Calculated properties

DFT (PBEsol) run on Ru2Al3 (space group No. 139), Mn replacing Al (next to 6 Al and 8 Ru), substituted fraction x = 1/15 finished: electronic density of states near the Fermi level (within about 0.4 eV) = 0.345 states/eV per atom, spin polarisation in the vicinity of the Fermi level = 1.40 %, total magnetic moment per cell = 2.703 μB, maximum spin magnetic moment on a single atom = 2.829 μB
SOGGA run on Nb4AlC3 (space group No. 194) finished: electronic density of states near the Fermi level (within about 0.4 eV) = 0.312 states/eV per atom
hybrid DFT (HSE06) run on PtV2Te6, atomically thin sheet finished: electronic density of states near the Fermi level (within about 0.4 eV) = 0.214 states/eV per atom, spin polarisation in the vicinity of the Fermi level = -0.81 %, maximum spin magnetic moment on a single atom = 1.974 μB
HSE03 run on Ti4Pt3 (space group No. 148), Hf replacing Ti (site 2 of 3), substituted fraction x = 1/16 finished: electronic density of states near the Fermi level (within about 0.4 eV) = 0.775 states/eV per atom
r²SCAN+SOC run on TiRuIrSn (space group No. 119) finished: electronic density of states near the Fermi level (within about 0.4 eV) = 0.339 states/eV per atom
AM05 run on ScMo2Al4 (space group No. 139) finished: electronic density of states near the Fermi level (within about 0.4 eV) = 0.495 states/eV per atom
MS-PBEl run on Nb6CuP2 (space group No. 189) finished: electronic density of states near the Fermi level (within about 0.4 eV) = 0.741 states/eV per atom
DFT (r2SCAN) run on HfNb2Ti3C6 (space group No. 12), B replacing C (site 2 of 2), substituted fraction x = 1/18 finished: electronic density of states near the Fermi level (within about 0.4 eV) = 0.250 states/eV per atom
r²SCAN+D3(BJ) run on TaW3S5Se3 (space group No. 8), neutral S vacancy (site 5 of 5), 24-atom host supercell finished: electronic density of states near the Fermi level (within about 0.4 eV) = 0.310 states/eV per atom
DFT (PBEsol) run on D03 Fe3Ge, Na replacing Fe (next to 4 Fe and 4 Ge), substituted fraction x = 1/24 finished: electronic density of states near the Fermi level (within about 0.4 eV) = 0.896 states/eV per atom, spin polarisation in the vicinity of the Fermi level = -3.21 %, total magnetic moment per cell = 39.12 μB, maximum spin magnetic moment on a single atom = 2.568 μB
DFT (r2SCAN) run on In6GaBi (space group No. 123), neutral Ga interstitial, 32-atom host supercell finished: electronic density of states near the Fermi level (within about 0.4 eV) = 0.426 states/eV per atom
optPBE-vdW run on Hf5Sb3 (space group No. 69), neutral H in an interstitial position, 32-atom host supercell finished: electronic density of states near the Fermi level (within about 0.4 eV) = 0.457 states/eV per atom